First-principles data

| Crystal | Functional | ρλ product along [001] [10⁻¹⁶ Ω m²] |
|---|---|---|
| α-ThSi2-type lanthanum disilicide | PBEsol | 11.73 |
| δ-tungsten monocarbide | PBE | 29.63 |